{"compound": "ZrMg4N4", "space_group": "P-43m", "system": "copper substituting for magnesium (Cu_Mg) (site 2 of 2), 1 out of 16", "method": "B3LYP", "remark": "doubtful", "total spin magnetic moment of the cell [μB]": 0.250, "maximum atom-resolved spin moment [μB]": 0.039}